1. La2S2Te [P-3m1, trigonal]: DFT-PBEsol atomic volume 29.1 A^3/atom
2. In4Pt3 [Cmmm, orthorhombic]: PET-OMAD-S (machine-learned potential) atomic volume 19.2 A^3/atom
3. K3SbTe3 [R3m]: hybrid DFT (HSE06) formation energy -0.84 eV/atom
4. Ta2TiCo9 [P-3m1], -3% biaxial strain in the (0001) plane: PET-MAD-S 1.6 (machine-learned potential) minimum optical phonon frequency ω_min at the Γ point (imaginary modes negative) 117.5 1/cm
5. AlAs4Ga2In [Amm2, orthorhombic]: DFT (r2SCAN) density ρ 4.991 g/cm³, average nearest-neighbor distance 2.476 angstrom, unit cell dimension a 4.086 angstrom, unit-cell edge length b 8.170 angstrom, cell parameter along the c axis 11.58 angstrom, average distance from the As site to its 4 nearest neighbors 2.505 angstrom
6. BeSb2Sn [I-42d, tetragonal]: PET-OMAD-S (machine-learned potential) stiffness matrix element C44 33.19 GPa, Poisson's ratio (Hill) 0.283, isotropic aggregate VP 3.876 km s⁻¹, isotropic aggregate VS 2.134 km s⁻¹, θD^el 234.7 K
7. AsLa2NbO8 [I-4m2, tetragonal], +2% biaxial strain in the (100) plane: DFT (r2SCAN) static dielectric constant ε0 12.9
8. YAu4In [Cmmm]: DFT-PBEsol near-Fermi-level density of states (DOS, window half-width ≈ 0.2 eV) 0.345 states/eV per atom, free-carrier plasma energy averaged over all directions 4.896 eV, orientation-averaged ρλ product 15.00 10⁻¹⁶ Ω m²
9. CoP4Ru3Y2 [C222, orthorhombic]: DFT-PBEsol atomic volume 14.8 A^3/atom
10. Y2HfZrN2O4 [C2], on the lattice of La2HfZrN2O4: DFT (r2SCAN) (remark: without LO-TO splitting) highest-frequency Γ mode without LO–TO splitting 772 1/cm
11. AgCd2GaO4 [I-42m, tetragonal]: DFT-PBEsol near-Fermi-level density of states (DOS, window half-width ≈ 0.2 eV) 0.276 states/eV per atom
12. Br6Ga2Ra [R3, rhombohedral]: HSE06+D3(BJ) (remark: doubtful) directional harmonic mean hole mass ⟨1/mh*⟩⁻¹ 2.285 m₀